Simulation summary

| crystal | case | method | remark | result |
|---|---|---|---|---|
| Ti adatom on suspended graphene with a V4 vacancy (a C atom plus its three nearest neighbours) | where it lands | r2SCAN+rVV10 | this method missed its lab check | vertical distance from the sheet midplane 0.01 Å |
| intralayer interstitial Mn in free-standing monolayer WSe2 (2H phase) | - | HSE06 | the same atoms are lower as another defect; may be a broken-symmetry spin state; such sites, shapes and spins missed their lab check | M_tot (spin only, q = -1) 2 Bohr magnetons |